First-principles data

Calculations on TiV4Mo (F-43m) with PBEsol+DMFT yield a calculated band gap of 0.00 eV.
With PBEsol, we obtain for Hf3RhMn2Al3 (P-62m) a calculated band gap of 0.00 eV.
With PET-MAD-S 1.6 (machine-learned potential), we obtain for SrAgAl (P-62m) (on the lattice of SrAgIn) a G_Hill of 15.29 GPa, a VRH-averaged elastic modulus E of 39.89 GPa, a second-order elastic constant C11 of 41.77 GPa, a second-order elastic constant C12 of 26.85 GPa, a second-order elastic constant C13 of 26.01 GPa and a second-order elastic constant C33 of 72.40 GPa.
With r2SCAN, we obtain for ordered Cd0.25Hg0.75S0.25Te0.75 (Amm2) a distance from sulfur to the furthest atom in its first coordination sphere of 2.640 Å.
With r2SCAN, we obtain for ZnPb4SSe4 (I4/m) a density ρ of 7.649 g/cm³, an average distance from each atom to its closest neighbor of 2.752 Å, a unit-cell parameter a of 9.386 Å, a lattice parameter c of 6.123 Å and a mean distance d_avg of the 6 nearest atoms from the Zn site of 2.779 Å.
With r2SCAN, we obtain for Pr2Fe2O3Se2 (I4/mmm) a cell volume per atom of 16.7 A^3/atom.
With HISS, we obtain for FePd2PtNi4 (Pmmm) a D(E) averaged from about 0.2 eV below to about 0.2 eV above E_F of 0.253 states/eV per atom, a DOS spin polarization near E_F of -9.99 % and a largest on-site spin moment of 3.551 Bohr magnetons.
Calculations on Ta3ZnN (Cmcm) (at a pressure of 6 GPa) with r2SCAN yield a distance from zinc to the furthest atom in its first coordination sphere of 2.712 Å and a volumetric change of -2.314 %.